DFT results

Zr2NbBi (P4/mmm); MACE-MPA-0 (machine-learned potential); incompressibility 82 GPa
CaMg5Se6 (C2/m); PET-MAD-S 1.6 (machine-learned potential); incompressibility 63 GPa
La3CSb (Pm-3m); SOGGA; incompressibility 70 GPa
PtPd5 (P-6m2); DFT (PBEsol); incompressibility 216 GPa
YAgSe2 (P2/m); r2SCAN meta-GGA; incompressibility 50 GPa
HfZrTi3N5 (I4mm); DFT (PBEsol); incompressibility 280 GPa
Ti2Ru3Ga (P4/mmm); PET-OMat-S (machine-learned potential); incompressibility 201 GPa
Sn2TeS6 (P-31m); PET-OMat-S+D3(BJ) (machine-learned potential); incompressibility 31 GPa
Fe5Pt4 (I4/mmm); PET-OMat-S (machine-learned potential); incompressibility 367 GPa
BaSr3Sn2O8 (Cm); rigid-ion Morse (force field) (remark: doubtful); incompressibility 107 GPa
CaRuB (P4/nmm); r2SCAN meta-GGA (remark: doubtful); incompressibility 41 GPa
Sr4MgZnSbAs3 (Cm); MACE-MPA-0+D3(BJ) (machine-learned potential); incompressibility 43 GPa
SrAu3Si2 (C2/m); PET-OMat-S (machine-learned potential); incompressibility 77 GPa
Ru3Ir2Ni (P3m1); SevenNet-l3i5 (machine-learned potential); incompressibility 270 GPa
Fe2Pt2Cu5Ni (Pm); MACE-MPA-0 (machine-learned potential); incompressibility 155 GPa
ZrSn4S10 (C2/m); PET-OMAD-S+D3(BJ) (machine-learned potential); incompressibility 44 GPa
In5GaTeSe5 (Cm); rVV10; incompressibility 27 GPa
Sr4PdAu3Zn4 (Pm); DFT (PBEsol); incompressibility 58 GPa
Ti7Co6 (R-3m); SevenNet-0 (machine-learned potential); incompressibility 162 GPa
CoC (Fm-3m); HSE06 hybrid DFT; incompressibility 344 GPa
Fe3RuCo2Ni2 (Fmm2); PET-OMat-S (machine-learned potential); incompressibility 109 GPa
HfZr2Cu (P4/mmm); MACE-MPA-0 (machine-learned potential); incompressibility 108 GPa
CdHg3S2TeSe (Amm2); r2SCAN meta-GGA; incompressibility 51 GPa
Ti3VIn2 (Amm2); r2SCAN meta-GGA (remark: doubtful); incompressibility 105 GPa
Zr8N2O3 (C2/m); MACE-MPA-0 (machine-learned potential); incompressibility 180 GPa
VMoGe4 (Cmme); r2SCAN meta-GGA; incompressibility 161 GPa
Cd2HgSTe2 (I-4m2); Stillinger-Weber (force field); incompressibility 47 GPa
Cu4ZnHgSn2Se4Te4 (Amm2); MACE-MPA-0 (machine-learned potential); incompressibility 46 GPa
cubic potassium hexabromoiridate; DFT (PBEsol); incompressibility 17 GPa
TiAuAl (P-6m2); EAM (force field) (remark: doubtful: it relaxed to a cell whose proportions differ from the given one's by over 8%); incompressibility 101 GPa
MgZnSi2Sb2As2 (C2); PBEsol+U; incompressibility 58 GPa
Hf4Zr3Ti (Pmn21); SevenNet-l3i5 (machine-learned potential); incompressibility 100 GPa